First-principles data

When Pd on Al's site in YAl3N4 in Cm (an ordered alloy, on the 2a site with 4 N neighbours at a mean 1.95 Å) is calculated with DD-RSH-CAM, the distance from the Pd atom to its nearest neighbour, N (charge -1) is 2.11 Å, the displacement of the Pd atom from the lattice site (charge -1) is 0.08 Å, the distance from the Pd atom to its nearest neighbour, N (charge -2) is 2.18 Å, the displacement of the Pd atom from the lattice site (charge -2) is 0.47 Å, the distance from the Pd atom to its nearest neighbour, N (charge -3) is 2.13 Å and the displacement of the Pd atom from the lattice site (charge -3) is 0.82 Å.
We ran DFT-HSE06 on the Pd_Al defect in ordered Sc₀.₁₂₅Al₀.₈₇₅N in Cm (ordered compound, not a random alloy, Wyckoff site 2a, 4 × N at d_avg = 1.91 Å) and found that its distance from the Pd atom to its nearest neighbour, N (charge +2) is 1.92 Å, its displacement of the Pd atom from the lattice site (charge +2) is 0.33 Å, its distance from the Pd atom to its nearest neighbour, N (charge +1) is 1.99 Å, its displacement of the Pd atom from the lattice site (charge +1) is 0.35 Å, its distance from the Pd atom to its nearest neighbour, N (charge 0) is 2.09 Å and its displacement of the Pd atom from the lattice site (charge 0) is 0.32 Å.